First-principles data

Ag4Al3(010) (Cm), 5.9-Å-thick slab; hybrid DFT (HSE06); density of states within about 0.2 eV of the Fermi level 0.295 states/eV per atom
CrZrCN(11-20) (R3m), 7.9-Å-thick slab; hybrid DFT (HSE06) (remark: not the ground state); calculated band gap 0.00 eV
ordered Sc5Sb1.5As1.5 (P-62m), neutral antisite scandium on the antimony sublattice, 32-site supercell; hybrid DFT (HSE06); density of states within about 0.4 eV of the Fermi level 0.642 states/eV per atom
La3Pd2NiSn3(10-10) (P-62m), 13.1-Å-thick slab; HSE12s; density of states within about 0.2 eV of the Fermi level 0.421 states/eV per atom
K2LiInAs2 (Cmce); HSE12s; calculated smallest direct gap 1.379 eV
Pt4Ag (C2/m); hybrid DFT (HSE06); density of states within about 0.4 eV of the Fermi level 0.838 states/eV per atom
V5MnFe4 (P4/mmm); SevenNet-0 (machine-learned potential); shear modulus (Hill average) 30.61 GPa; Young's modulus (Hill average) 87.41 GPa; elastic constant C11 241.2 GPa; elastic constant C12 180.7 GPa; elastic constant C13 183.2 GPa; elastic constant C33 234.8 GPa
TiNbW2Al12 (Pmmm), neutral antisite titanium on the aluminum sublattice (site 4 of 6), 32-site supercell; DFT (r2SCAN); mean outward shift of the defect site's first shell of neighbours -0.005 Å; largest shift of a host atom 0.079 Å
Sr2Ag4SnGe3 (P-4m2), neutral Ge-on-Ag antisite (site 3 of 3), 30-atom cell, from the pure elements; PET-OMat-S (machine-learned potential); formation energy -0.16 eV
Ga4NPAs2 (I-42m), aluminum-for-gallium substitution, 1 in every 16 substituted; SevenNet-l3i5 (machine-learned potential); substitution energy -0.79 eV
La3RhAl3Ge2 (P31m), neutral nitrogen at an interstitial site, 27-site supercell; hybrid DFT (HSE06); density of states within about 0.4 eV of the Fermi level 0.306 states/eV per atom
MgZrCo2 (Fm-3m), (110) surface, 8.6 Å film; DFT-LDA; calculated band gap 0.00 eV
In5AlAs6(10-10) (P31m), 19.1-Å-thick slab; hybrid DFT (HSE06); mean distance to the nearest neighbour 2.561 Å; distance between the film's outermost nuclei 17.63 Å; shortest distance between two atoms 2.461 Å
PtAg3Zn4, (110) slab, thickness ≈ 8 Å, Au substituted for the outermost Ag; DFT (PBEsol); calculated band gap 0.00 eV
Al3AsSb2 (P63mc); DFT (PBEsol) (remark: doubtful: the gap is so narrow that the bands may be inverted); electron effective mass 0.10 m_e
BaAg2(11-20) (P6/mmm), 7.2-Å-thick slab; optB88-vdW; density of states within about 0.2 eV of the Fermi level 0.404 states/eV per atom